Formula; Symmetry; Case; Functional; Remark; Result
Mn4Rh8Al3Si; Pm-3m; -; PBEsol+DMFT; -; "max. long-lived d moment (PM state) 3.907 μB; maximum instantaneous local moment of a d shell 4.020 μB"
Ga2Al2P3As; P3m1; (11-20) surface plane, d_slab = 7.8 Å; LDA; -; calculated lowest direct band-gap energy E_dir 1.791 eV
NbNi4P2; P42/mnm; (001) surface, 3.5 Å film; SOGGA; doubtful: it includes the strain energy of another functional's geometry; E_surf 2.43 J m-2
Au3CuSn3; R-3; -; PET-OMat-S (machine-learned potential); -; "C44 10.64 GPa; maximum phonon frequency at Γ (simulation cell) 146.4 cm^-1; Poisson's ratio (Voigt–Reuss–Hill average) 0.413; longitudinal wave speed c_L in a polycrystal 2.439 km s⁻¹; transverse acoustic velocity v_T in polycrystalline form 0.939 km s⁻¹; Debye temperature from elastic constants 111.5 K"